DFT-r2SCAN gives O$_{24}$Ru$_{4}$Sr$_{8}$TeW (space group C2/m, no. 12) a crystal density of 6.13 g cm⁻³, an energy relative to the most stable decomposition products of 27 meV atom⁻¹ and a cohesive energy of the solid of 5.35 eV atom⁻¹.

r²SCAN+rVV10 predicts that In2SiSe5 (space group P-1) has a crystal density of 5.38 g cm⁻³, an energy relative to the most stable decomposition products of 71 meV atom⁻¹ and a cohesive energy of the solid of 3.49 eV atom⁻¹.

r²SCAN+U predicts that CrO$_{6}$Sr$_{2}$Ti (space group P4/mmm, no. 123) has a crystal density of 5.32 g cm⁻³ and an energy relative to the most stable decomposition products of 19 meV atom⁻¹.

DFT-r2SCAN gives FeIn$_{2}$Si (space group P2$_{1}$/m, no. 11) a crystal density of 7.03 g cm⁻³, a cohesive energy of the solid of 3.63 eV atom⁻¹ and an electronic DOS g(E$_{F}$) of 0.31 per eV per atom.

DFT-r2SCAN gives a (10-11)-oriented surface of NaPSr (space group P-62m, no. 189) (remark: may be polar) a surface formation energy of 0.72 J/m².

DFT-r2SCAN predicts that K3MoCr2H12 (space group C2/m) has a crystal density of 2.49 g cm⁻³, an energy relative to the most stable decomposition products of 101 meV atom⁻¹ and a cohesive energy of the solid of 2.49 eV atom⁻¹.

DFT-r2SCAN gives ZnTiN2 (space group P-4m2) (no spin) a mean atomic volume of 11.9 A^3/atom.

DFT-r2SCAN predicts that Co$_{3}$Pd$_{2}$V (space group C2/m, no. 12) has a G-modulus of 79 GPa and an E of 207 GPa.